Simulation summary

crystal; symmetry; case; method; remark; calculated band-gap energy [eV]; measured
Cu₂ZnBr₄; No. 111; -; DFT-HSE06; -; 2.8; -
BaSr4O5; C2/m; (010) surface, 7.3 Å film; HISS; -; 3.3; -
Rh₂NiGe (110); No. 225; t_film = 8.3 Å; DFT-HSE06; -; 0.0; -
NiPtO3; R-3; -; DFT-HSE06; not the ground state; 3.3; -
CdCl2-type CdBr₂; -; 2D form, 2 ML; PBEsol+D3; -; 3.0; bulk CdBr2 (R-3m): band gap 4.5 eV
half-Heusler TiIrAs; -; -; DFT-HSE06; -; 1.6; -
SiC; No. 160; 2D form, 2 ML; DFT-HSE06; -; 2.9; bulk SiC (6H, P63mc): band gap 3.05 eV (approximate)
LaYAgZn (110); No. 216; t_film = 15.5 Å; DFT-PBEsol; -; 0.0; -